Simulation summary

| Formula | Space group | Case | Method | Remark | Result |
|---|---|---|---|---|---|
| Au₉InSn₂ | P2, no. 3 | (001) plane strained biaxially by +1.2% | r2SCAN | - | longest In–neighbour distance in the first coordination sphere 3.134 Å; strain component in the direction normal to (001) -1.848 % |
| ordered GeS₀.₅Te₀.₅ | Pm, no. 6 | (100) plane strained biaxially by +0.8% | PBE | - | average in-plane normal stress (+ tensile, − compressive) 0.399 GPa |
| ordered CoGe₀.₂₅Si₀.₇₅ | R3, no. 146 | +1% uniaxial deformation along [1-100] | PBE | - | lattice constant a 6.379 Å; c-axis lattice parameter 7.797 Å; density ρ 7.165 g/cm3; avg. NN distance rNN 2.337 Å; shortest Si–neighbor distance in the first coordination shell 2.324 Å; longest Si–neighbour distance in the first coordination sphere 2.813 Å |
| B₃SbAs₂ | Imm2, no. 44 | - | GW (G0W0@PBE) | - | calculated energy gap 1.42 eV |
| MoNbN₂ | P-6m2, no. 187 | - | r2SCAN+rVV10 | - | average DOS within approximately ±0.2 eV of the Fermi level 0.477 states/eV per atom; ⟨vF⟩ 3.777 10⁵ m/s |
| HfSi₅N₈ | R-3m, no. 166 | - | LDA (VWN) | - | calculated lowest direct band-gap energy E_dir 1.694 eV |
| FeAu₂Ni | P4/mmm, no. 123 | - | PET-OMat-S (machine-learned potential) | not the ground state | E_form 0.13 eV atom⁻¹ |
| Nb₂SiC | P4/mmm, no. 123 | (001) plane strained biaxially by -1% | PBE | - | lattice constant a 3.386 Å; c-axis lattice parameter 4.865 Å; density ρ 6.726 g/cm3; avg. NN distance rNN 2.394 Å; shortest Nb–neighbor distance in the first coordination shell 2.394 Å; longest Nb–neighbour distance in the first coordination sphere 2.432 Å |